- ScGe2 in Cmcm: PBEsol DOS near EF (about ±0.2 eV) 0.381 states/eV per atom
- NiCu₁₅ in P6̄m2, neutral Cu monovacancy (site 2 of 5), 48-atom cell, Cu-rich: BEEF-vdW (remark: doubtful: it includes the strain energy of another functional's geometry) formation energy E_f 0.8 eV
- Y₂HfO₅ in C2/c, Hf-site Nb, 1 in 4: r2SCAN M_tot per cell 1 μB, maximum site-projected spin moment 0.523 μB
- Ba2La4Sb3O2 in I4/mmm: r2SCAN atomic volume 31 Å3/atom
- CeNiGa in P6̄2m: HSE06 DOS near EF (about ±0.4 eV) 0.530 states/eV per atom
- BaAg₂GeS₄ in I4̄2m: PBEsol calculated bandgap 0.5 eV [experimental value: band gap = 2.12 eV (tetragonal)]
- CaNi2In2 in I4/mmm, (100) surface, 6.5 Å film: HISS work function 4.1 eV
- Fe₂ZnAl in P4/mmm: LDA calculated bandgap 0.0 eV
- Sc₅Si₃ in P6₃/mcm, Sc-site As (8-fold site), 1 in 20: PBEsol DOS near EF (about ±0.4 eV) 0.708 states/eV per atom
- Sr₂Mg₅In₃ in P4̄m2: HSE12s DOS near EF (about ±0.4 eV) 0.416 states/eV per atom
- ordered Sr₁.₂₅Ca₀.₇₅Si in Pm, Sr-site La (site 3 of 5), 1 in 10: HSE06 calculated width of the largest electronic gap close to EF 0.650 eV, calculated HOMO-LUMO gap 0.000 eV
- WTi₃O₈ in Immm, (001) face, 10.0 Å film: HSE12s calculated bandgap 0.0 eV
- ordered Mg₀.₃₇₅Cd₀.₃₇₅Zn₀.₂₅Se in P4̄, neutral Cd monovacancy (site 2 of 2), 32-atom cell, from the pure elements: r2SCAN formation energy E_f 3.9 eV
- Mn₂Fe₂Co₃ in Imm2, (100) face, 3.6 Å film: PBEsol (remark: doubtful) avg. NN distance rNN 2.345 angstrom, film thickness measured between the outermost atomic centers 2.766 angstrom, minimum interatomic distance 2.222 angstrom
- Hf₃C₂ in R3̄m, (112̄0) face, 6.5 Å film: HSE06 (remark: doubtful: it includes the strain energy of another functional's geometry) γ_surf 3.0 J/m^2
- Cu3Au-type MnPt₃, (311) face, 5.8 Å film: HSE06 (remark: doubtful: it includes the strain energy of another functional's geometry) γ_surf 2.1 J/m^2
- Nb₅CrCN₅ in Pm: r2SCAN (remark: not the ground state) a-axis length 4.377 angstrom, lattice constant b 4.377 angstrom, cell parameter along the c axis 7.008 angstrom
- Pd2AuCuSn4 in P-3m1, (11-20) surface, 10.3 Å film: r2SCAN DOS near EF (about ±0.2 eV) 0.453 states/eV per atom
- hcp barium in P6₃/mmc, (101̄0) face, 11.3 Å film: r2SCAN DOS near EF (about ±0.2 eV) 1.742 states/eV per atom
- Ag₃Sn in Cmcm: PBEsol calculated bandgap 0.0 eV [experimental value: Ag3Sn (Pmmn): band gap = 0 eV (a metal, no gap)]
- SrGaP in Pnma, (001) face, 8.7 Å film: r2SCAN (remark: doubtful) work function 3.6 eV
- beta-selenium dioxide, Se-site vanadium (site 2 of 2), 1 in 8: HSE06 calculated width of the largest electronic gap close to EF 3.801 eV, calculated HOMO-LUMO gap 3.801 eV, M_tot per cell 1 μB, maximum site-projected spin moment 1.060 μB
- V₃B₃C in Cmcm: optB88-vdW DOS near EF (about ±0.4 eV) 0.424 states/eV per atom
- LaAuZn₂ in Cmcm, (001) face, 6.8 Å film: PBEsol DOS near EF (about ±0.2 eV) 0.573 states/eV per atom
- ordered Hf₀.₅Zr₀.₅Cu₃ in R3̄: r2SCAN+D3(BJ)-ATM (remark: doubtful: it includes the strain energy of another functional's geometry) ΔHf -0.1 eV atom⁻¹
- TiCo₄Ge₆ in I4̄2m: PBEsol ΔHf -0.3 eV atom⁻¹
- Fr₃As in P6₃/mmc, (0001) face, 5.7 Å film: PBEsol (remark: doubtful) work function 1.9 eV
- NbMoWCrN₂ in P4mm: SevenNet-l3i5 (machine-learned potential) energy of mixing ΔE_mix (reference states: NbMo₂CrN₂ and NbW₂CrN₂, both in space group P4mm) 6.980 meV atom⁻¹
- Mg₃CuAl₃Ge₂ in P31m, Ge-site Bi, 1 in 6: optB86b-vdW DOS near EF (about ±0.4 eV) 0.286 states/eV per atom
- VGaO₃ in Cmcm, (110) face, 9.0 Å film: BEEF-vdW (remark: not the ground state; doubtful: it includes the strain energy of another functional's geometry) γ_surf 1.0 J/m^2
- Ti8C6SbAs in P2/m: SCAN+rVV10 (remark: doubtful: the reference from which the result counts may be unsound) energy of mixing ΔE_mix (reference states: Ti₄C₃As and Ti₄C₃Sb, both in space group R3̄m) 12.01 meV atom⁻¹
- In₇PAs₄Sb₂ in R3m, neutral In monovacancy (site 7 of 7), 42-atom cell: HSE06 (remark: doubtful: the moment doesn't fit the electron count, so bands are partly filled on this k-mesh) calculated width of the largest electronic gap close to EF 0.336 eV, calculated HOMO-LUMO gap 0.000 eV, M_tot per cell 2 μB, maximum site-projected spin moment 0.548 μB